DFT results

- C14H9CuN6S [Ama2, #40]: r2SCAN+rVV10 hole mass (along b) 1.3 m_e, hole mass (along c) 1.4 m_e
- At2 O1 Pa1 [R3m, #160]: r2SCAN+rVV10 hole mass (in the ab plane) 0.33 m_e
- Lu4 O12 Zr3 [P-1, #2]: DFT-r2SCAN hole mass (at 38° from c) 5.0 m_e, hole mass (at 37° from the normal to the ac plane) 6.1 m_e, hole mass (at 16° from the normal to the bc plane) 11 m_e
- Na3TbEr2S6 [C2/m]: DFT-r2SCAN hole mass (along a) 0.74 m_e, hole mass (along b) 0.74 m_e, hole mass (normal to the ab plane) 3.0 m_e
- Cr3 In1 S8 Zn2 [R-3m, #166]: DFT-r2SCAN hole mass (in the ab plane) 2.8 m_e, hole mass (along c) 2.7 m_e
- Sr3CaNi2W2O12 [P1]: r2SCAN+U hole mass (at 22° from [1−1−1]) 3.1 m_e, hole mass (at 22° from [1−11]) 4.7 m_e, hole mass (at 4° from [110]) 10 m_e
- Co1 Mn1 O4 [P2/m, #10]: r2SCAN+U+rVV10 hole mass (at 10° from a) 2.3 m_e, hole mass (along b) 3.1 m_e, hole mass (at 10° from the normal to the ab plane) 4.9 m_e
- NbClF8 [Pcca]: r2SCAN+rVV10 hole mass (along a) 14 m_e, hole mass (along b) 40 m_e, hole mass (along c) 45 m_e
- F4 Pt1 Rb2 [P4/mmm, #123]: DFT-r2SCAN hole mass (along c) 0.40 m_e
- C14H19BO4 [P2_1, #4]: r2SCAN+rVV10 hole mass (along b) 19 m_e
- rhodium(III) iodide [R-3, #148]: r2SCAN+rVV10 hole mass (in the ab plane) 1.9 m_e, hole mass (along c) 3.7 m_e
- Ag1 F5 Rb2 [P4/mmm, #123]: DFT-r2SCAN hole mass (in the ab plane) 47 m_e
- germanium tetrachloride [P2_1/c, #14]: r2SCAN+rVV10 hole mass (at 9° from the normal to the bc plane) 6.7 m_e, hole mass (along b) 9.0 m_e, hole mass (at 9° from c) 11 m_e
- Li2 Mg1 Pu1 Se4 [P2/m, #10]: DFT-r2SCAN hole mass (at 11° from [101]) 0.74 m_e, hole mass (at 11° from [10−1]) 1.7 m_e, hole mass (along b) 8.6 m_e
- LiInTeSe [Cc]: r2SCAN+rVV10 hole mass (at 8° from c) 0.26 m_e, hole mass (along b) 1.4 m_e, hole mass (at 8° from the normal to the bc plane) 3.6 m_e
- Bi2 Li3 S6 Sm1 [C2/m, #12]: DFT-r2SCAN hole mass (at 11° from a) 0.25 m_e, hole mass (at 11° from the normal to the ab plane) 0.92 m_e, hole mass (along b) 1.2 m_e